With ωB97M-V/SMD//B3LYP-D4, we obtain for the SiF₃-Si(SiH₃)(GeH₃)₂ + HF reaction in water (Si-Si cleavage, SiGe cluster model) (microsolvated by 3 extra waters, 1 mol/L etchant, associative route) (remark: this method missed its lab check; the change with temperature is unreliable; B3LYP-D4 and ωB97M-V disagree, so the saddle may be misplaced; a lower path may exist) a Gibbs energy barrier at 80 °C (largest rise from the reactants or any minimum reached first) of 92.8 kJ/mol and a log10 of the Eyring rate per bond in s⁻¹ (80 °C, 1 mol/L of etchant) of -0.9.
With PBEsol ΔSCF on r2SCAN+rVV10 geometries, we obtain for a surface W atom (bonded to 10 W, and to Br of the adsorbate; level with the adsorbate-free surface's top heavy atom; one of 4 alike) beside reacted TiBr4 (split into Br2Ti (on W) and 2 × Br (on W)) on adsorbate-free W(110) (coverage = 0.88/nm2) (remark: its lab check passed, but had no case like this; other products may be lower) a core-level W 4f7/2 binding energy (from the Fermi level, calibrated to one measured line) of 31.22 eV and a core-level W 4f7/2 binding-energy shift (relative to the substrate's own line) of -0.17 eV.
With HSE06 ΔSCF on r2SCAN+rVV10 geometries, we obtain for an O atom (in a molecule with no bond to the surface; bonded to C; accepting 2 H bonds from O) of intact adsorbed HCHO on amorphous SiO₂ surface with OH at an areal density of 4.1 nm⁻² (coverage = 0.69/nm2) (remark: not checked against measurements; one small patch, and a learned potential made the glass; the surface is metastable, as it has a lower form; at best metastable, as a reacted form is lower; less sure, as electrons probably drifted into a level that the hole pulls down) a core-level O 1s binding-energy shift (relative to O bonded to C in gaseous HCHO) of 0.26 eV.
Calculations on the O_As-Sn_Ga complex in zinc-blende GaAs (lowest-energy configuration for each charge state) with hybrid DFT (HSE06) (remark: the pair may not be bound) yield a change in formation energy at a hydrostatic volume change of -1.5% (charge +2, Fermi level at the valence band top) of -2 meV, a change in formation energy at a hydrostatic volume change of +1.5% (charge +2, Fermi level at the valence band top) of -1 meV, a change in formation energy at -2% biaxial strain in the (001) plane in the most favourable orientation (charge +2, Fermi level at the valence band top) of 128 meV, a change in formation energy at +2% biaxial strain in the (001) plane in the most favourable orientation (charge +2, Fermi level at the valence band top) of 251 meV, a change in formation energy at -1% strain under uniaxial stress along [110] in the most favourable orientation (charge +2, Fermi level at the valence band top) of 77 meV and a change in formation energy at +1% strain under uniaxial stress along [110] in the most favourable orientation (charge +2, Fermi level at the valence band top) of 27 meV.